Task: estimate the rev-vdW-DF2 result for Hf(NH3)Cp2 adsorbed on Hf/N-terminated HfN(100) (remark: some starts fell apart, so it may be short-lived).
Answer: smallest bond length between Hf of the adsorbate and N of the surface 2.19 Å, shortest bond from adsorbate Hf to surface Hf 3.11 Å, smallest bond length between C of the adsorbate and Hf of the surface 2.37 Å, smallest bond length between H of the adsorbate and Hf of the surface 2.29 Å, d_max(Hf-C) within the adsorbate 2.60 Å and longest C–C bond in the adsorbed species 1.55 Å